Computed values

crystal & case & method & Wiberg bond index (WBI) for the Sc-O bond to the departing group & IAO atomic charge at the Sc centre [e] & IAO atomic charge on the departing O atom [e] \\
\hline
third transition state in the aqueous cleavage of the Sc-O bond of Sc(OH)2(H2O)-OSi(OH)3 (a cluster model of a silicate of Sc) by HF2⁻ & 3 further explicit waters, etchant at 1 mol/L, a path on which the metal first binds the new group; at this point: 2 H transfers & ωB97M-V/SMD//B3LYP-D4 & 0.29 & 1.40 & -0.93 \\